DFT results

Compound  Space group  Case  Functional  Remark  Result
Sc5InN6  Cmmm  neutral N vacancy defect (v_{N}) (site 4 of 4), 24-atom cell, from the pure elements  RPBE  doubtful: it includes the strain energy of another functional's geometry  energy of formation 1.50 eV
MoSiC2(11-20)  P3m1  7.7 Å film  r2SCAN  -  electron work function 4.60 eV
Ni2Au  C2/m  (100) surface, 6.5 Å film  LDA  -  density of electronic states g(E) within roughly 0.2 eV on either side of the Fermi level 1.693 states/eV per atom; spin polarization P close to the Fermi level -78.80 %; maximum atom-resolved spin moment 0.696 Bohr magnetons
YSc3B8  P6/mmm  C substituting for B (site 1 of 2), 1 in 16  LAK  -  density of electronic states g(E) within roughly 0.4 eV on either side of the Fermi level 0.260 states/eV per atom
Mg2SnCdSe4  P4/mmm  Cl substitutional on Se (Cl_{Se}) (next to 4 Cd and 2 Mg), 6.25% Cl  PBE  -  density of electronic states g(E) within roughly 0.4 eV on either side of the Fermi level 0.111 states/eV per atom
calcite-type magnesium carbonate  -  N substitutional on O (N_{O}), 1 in 18  PBEsol  -  total spin magnetic moment of the cell 1 Bohr magnetons; maximum atom-resolved spin moment 0.536 Bohr magnetons
MoSSe  Cm  2D form, 2 layers  PBE+D3(BJ)  -  ⟨d_NN⟩ 2.441 Å; height difference Δz between the highest and lowest atoms 9.743 Å; mean layer spacing 6.229 Å
NaAgGa2Br8  Amm2  -  MACE-MPA-0+D3(BJ) (machine-learned potential)  doubtful: the cell and its end members may not have kept one structure  mixing enthalpy with respect to Cmcm NaGaBr4 and Cmcm AgGaBr4 2.292 meV/atom